DFT results

- Pt3NiLa4 (space group Pmm2): DFT-r2SCAN average net Bader charge per La atom 1.42 e, average net Bader charge per Ni atom -1.04 e, average net Bader charge per Pt atom -1.55 e
- CoNi4Zn5 (space group P4/mmm): DFT-r2SCAN principal EFG component Vzz at the Co site -0.71 ×10²¹ V/m², η of the EFG at Co 0.00, magnitude of the Co quadrupole coupling constant 7.21 MHz, highest Co NQR frequency 1.55 MHz
- spinel Ti2MgS4: DFT-r2SCAN theoretical band gap of the insulating spin channel 1.72 eV
- PuTl2I4Br2 (space group P-1): r2SCAN+U E_above_hull 50 meV per atom, mass density 5.77 g cm⁻³
- RhCoCsCl6 (space group C2): r2SCAN+U+rVV10 shifted to the HSE06 gap long-wavelength index of refraction 1.83, clamped-ion dielectric permittivity ε(∞) 3.35, RI at 589 nm 1.88, static electronic birefringence 0.040, birefringence at a wavelength of 589 nm 0.053, Abbe value 20
- Ti5In2Sb (space group I4/mmm): DFT-r2SCAN ΔEf -0.3 eV per atom
- Zn12AuCu6 (space group R-3): DFT-r2SCAN volume per atom 13 Å³/atom
- MnTeS (space group F-43m): DFT-r2SCAN first-order pressure coefficient of the electronic gap -43.8 meV/GPa, theoretical dE_g/d ln V 1.54 eV, theoretical dE_g^dir/d ln V 0.84 eV, logarithmic volume derivative of the magnetic moment 0.57, B 35.2 GPa
- In2Zr5Hf (space group Pbam): DFT-r2SCAN σ_abs/V for a small spherical nanoparticle in water at λ = 400–700 nm 15 μm²/μm³, σ_abs/V for a small spherical nanoparticle in water at λ = 700–1350 nm 4.4 μm²/μm³
- AuSn3Te4 (space group R3m), 119Sn Mössbauer spectrum: r2SCAN+rVV10 average isomer shift relative to CaSnO3 or SnO2 3.24 mm/s
- CuNi8Ca3 (space group R-3m): DFT-r2SCAN ΔEf -0.1 eV per atom
- Pd12La2P7 (space group P-3): DFT-r2SCAN interband contribution to ε2 at 0.5 eV 51, interband contribution to ε2 at 0.75 eV 41, interband contribution to ε2 at 1 eV 36, interband contribution to ε2 at 1.25 eV 30, interband contribution to ε2 at 1.5 eV 25, interband contribution to ε2 at 2 eV 13
- C19H13BrO (space group P-1): r2SCAN+rVV10 per-atom electron population of the occupied C(2p) states 2.8, carbon 2p band centre (filled states only, valence band top at zero) -4.76 eV, per-atom electron population of the occupied H(1s) states 0.7, hydrogen 1s band centre (filled states only, valence band top at zero) -5.79 eV, per-atom electron population of the occupied O(2p) states 4.6, oxygen 2p band centre (filled states only, valence band top at zero) -3.01 eV
- Se2S (space group C2): r2SCAN+rVV10 average net Bader charge per Se atom 0.13 e, average net Bader charge per S atom -0.26 e
- GaInZrSc (space group P4mm): DFT-r2SCAN principal EFG component Vzz at the Ga site -9.96 ×10²¹ V/m², η of the EFG at Ga 0.00, magnitude of the Ga quadrupole coupling constant 41.2 MHz, highest Ga NQR frequency 20.6 MHz
- Sn2NiSrGe (space group I4mm): DFT-r2SCAN volume per atom 23 Å³/atom